First-principles data

polar orthorhombic HfO$_2$ in Pca2$_1$, interstitial H adjacent to an O vacancy (H$_\text{i}$–V$_\text{O}$), lowest formation energy configuration for each q by DFT-r2SCAN (remark: not checked against measurements) -> minimum eigenvalue of the elastic dipole tensor P(q = -3), electron chemical potential at the VBM (positive for a defect that expands the host) -0.6 eV, intermediate principal component of the defect elastic dipole in charge state -3, Fermi energy at the valence-band maximum, positive for a defect that expands the host 11.9 eV, P$_{max}$(q = -3, E$_F$ = E$_{VBM}$), largest eigenvalue of the elastic dipole tensor (positive = expansion) 20.7 eV
4H-SiC, interstitial Pt (Pt$_\text{i}$), in the most stable geometry along its diffusion pathway by DFT-r2SCAN (remark: not checked against measurements) -> algebraically smallest eigenvalue of P$_{ij}$, the elastic dipole tensor, in the 0 charge state (positive if the crystal expands) 20.5 eV, second-largest principal component of the elastic dipole tensor for charge state 0 (positive if the defect expands the lattice) 29.6 eV, largest principal value of the elastic dipole tensor in charge state 0 (positive for lattice expansion) 44.8 eV
hcp Co in P63/mmc, Be on Co's site by RPBE (remark: this method missed its lab check) -> algebraically smallest eigenvalue of P$_{ij}$, the elastic dipole tensor (positive if the crystal expands) -3.9 eV, second-largest principal component of the elastic dipole tensor (positive if the defect expands the lattice) -3.9 eV, elastic dipole tensor, max. principal value (> 0 for expansion) -3.3 eV
m-ZrO$_2$, O vacancy adjacent to C replacing O (V$_\text{O}$–C$_\text{O}$), in the most stable geometry along its diffusion pathway by DFT-PBEsol (remark: not checked against measurements) -> algebraically smallest eigenvalue of P$_{ij}$, the elastic dipole tensor, in the 0 charge state (positive if the crystal expands) 2.8 eV, second-largest principal component of the elastic dipole tensor for charge state 0 (positive if the defect expands the lattice) 5.3 eV, largest principal value of the elastic dipole tensor in charge state 0 (positive for lattice expansion) 8.1 eV
cubic In$_2$O$_3$, O self-interstitial adjacent to the O self-interstitial (O$_\text{i}$–O$_\text{i}$), lowest formation energy configuration for each q by DFT-HSE06 (remark: not checked against measurements) -> algebraically smallest eigenvalue of P$_{ij}$, the elastic dipole tensor, in the 0 charge state (positive if the crystal expands) 12.5 eV, second-largest principal component of the elastic dipole tensor for charge state 0 (positive if the defect expands the lattice) 18.7 eV, largest principal value of the elastic dipole tensor in charge state 0 (positive for lattice expansion) 22.0 eV
monoclinic HfZrO$_4$ in Pc, O self-interstitial adjacent to W replacing Hf (O$_\text{i}$–W$_\text{Hf}$), alloy with ordered site occupancies, energetically preferred defect structure taken separately for each charge by DFT-r2SCAN (remark: not checked against measurements) -> algebraically smallest eigenvalue of P$_{ij}$, the elastic dipole tensor, in the 0 charge state (positive if the crystal expands) 2.1 eV, second-largest principal component of the elastic dipole tensor for charge state 0 (positive if the defect expands the lattice) 8.2 eV, largest principal value of the elastic dipole tensor in charge state 0 (positive for lattice expansion) 10.3 eV
Cu in Fm-3m, Ru on Cu's site next to a vacancy of Cu, in the lowest form on its migration path by DFT-r2SCAN (remark: a rival form or path lies close; the same calculation in PBEsol missed its lab check) -> algebraically smallest eigenvalue of P$_{ij}$, the elastic dipole tensor (positive if the crystal expands) -1.0 eV, second-largest principal component of the elastic dipole tensor (positive if the defect expands the lattice) -1.0 eV, elastic dipole tensor, max. principal value (> 0 for expansion) -0.8 eV
quartz (SiO$_2$) in P3$_2$21, interstitial C (C$_\text{i}$), lowest formation energy configuration for each q by DFT-r2SCAN (remark: not checked against measurements) -> algebraically smallest eigenvalue of P$_{ij}$, the elastic dipole tensor, in the 0 charge state (positive if the crystal expands) 0.7 eV, second-largest principal component of the elastic dipole tensor for charge state 0 (positive if the defect expands the lattice) 5.1 eV, largest principal value of the elastic dipole tensor in charge state 0 (positive for lattice expansion) 7.8 eV
monoclinic InGaZnO$_4$ in P2/m, interstitial F adjacent to Li replacing Zn (F$_\text{i}$–Li$_\text{Zn}$), cations ordered, energetically most favourable configuration at each charge by DD-r2SCAN (remark: the pair may not be bound; not checked against measurements) -> minimum eigenvalue of the elastic dipole tensor P(q = -2), electron chemical potential at the VBM (positive for a defect that expands the host) -1.4 eV, intermediate principal component of the defect elastic dipole in charge state -2, Fermi energy at the valence-band maximum, positive for a defect that expands the host 10.2 eV, P$_{max}$(q = -2, E$_F$ = E$_{VBM}$), largest eigenvalue of the elastic dipole tensor (positive = expansion) 15.0 eV
wurtzite GaN in P6$_3$mc, N self-interstitial adjacent to O replacing N (N$_\text{i}$–O$_\text{N}$), lowest formation energy configuration for each q by DFT-HSE06 (remark: not checked against measurements) -> algebraically smallest eigenvalue of P$_{ij}$, the elastic dipole tensor, in the 0 charge state (positive if the crystal expands) 7.0 eV, second-largest principal component of the elastic dipole tensor for charge state 0 (positive if the defect expands the lattice) 12.5 eV, largest principal value of the elastic dipole tensor in charge state 0 (positive for lattice expansion) 19.2 eV
diamond-cubic Ge, substitutional Co dopant (Co$_\text{Ge}$), lowest formation energy configuration for each q by DD-r2SCAN -> minimum eigenvalue of the elastic dipole tensor P(q = -1), electron chemical potential at the VBM (positive for a defect that expands the host) -6.0 eV, intermediate principal component of the defect elastic dipole in charge state -1, Fermi energy at the valence-band maximum, positive for a defect that expands the host 0.0 eV, P$_{max}$(q = -1, E$_F$ = E$_{VBM}$), largest eigenvalue of the elastic dipole tensor (positive = expansion) 0.0 eV
wurtzite ZnO in P63mc, N on O's site, in its lowest form at each charge by DFT-r2SCAN (remark: not checked against measurements) -> minimum eigenvalue of the elastic dipole tensor P(q = -1), electron chemical potential at the VBM (positive for a defect that expands the host) -0.2 eV, intermediate principal component of the defect elastic dipole in charge state -1, Fermi energy at the valence-band maximum, positive for a defect that expands the host -0.2 eV, P$_{max}$(q = -1, E$_F$ = E$_{VBM}$), largest eigenvalue of the elastic dipole tensor (positive = expansion) 0.7 eV
w-AlN, N vacancy adjacent to Zn replacing Al (V$_\text{N}$–Zn$_\text{Al}$), lowest formation energy configuration for each q by DFT-HSE06 (remark: not checked against measurements) -> algebraically smallest eigenvalue of P$_{ij}$, the elastic dipole tensor, in the 0 charge state (positive if the crystal expands) 0.2 eV, second-largest principal component of the elastic dipole tensor for charge state 0 (positive if the defect expands the lattice) 1.6 eV, largest principal value of the elastic dipole tensor in charge state 0 (positive for lattice expansion) 2.2 eV
sphalerite (ZnS), S vacancy adjacent to O replacing S (V$_\text{S}$–O$_\text{S}$), in the most stable geometry along its diffusion pathway by DFT-HSE06 (remark: a rival form or path lies close; not checked against measurements) -> algebraically smallest eigenvalue of P$_{ij}$, the elastic dipole tensor, in the 0 charge state (positive if the crystal expands) -20.2 eV, second-largest principal component of the elastic dipole tensor for charge state 0 (positive if the defect expands the lattice) -20.0 eV, largest principal value of the elastic dipole tensor in charge state 0 (positive for lattice expansion) -11.6 eV
beta-Si3N4 in P63/m, O on N's site next to P on Si's site, in its lowest form at each charge by DFT-HSE06 (remark: not checked against measurements) -> algebraically smallest eigenvalue of P$_{ij}$, the elastic dipole tensor, in the 0 charge state (positive if the crystal expands) -8.1 eV, second-largest principal component of the elastic dipole tensor for charge state 0 (positive if the defect expands the lattice) 0.6 eV, largest principal value of the elastic dipole tensor in charge state 0 (positive for lattice expansion) 7.2 eV
zinc-blende SiGe in F-43m, Hg on Si's site, an ordered alloy, in its lowest form at each charge by DFT-r2SCAN (remark: the spin is unsure; not checked against measurements) -> algebraically smallest eigenvalue of P$_{ij}$, the elastic dipole tensor, in the 0 charge state (positive if the crystal expands) 2.9 eV, second-largest principal component of the elastic dipole tensor for charge state 0 (positive if the defect expands the lattice) 3.9 eV, largest principal value of the elastic dipole tensor in charge state 0 (positive for lattice expansion) 10.7 eV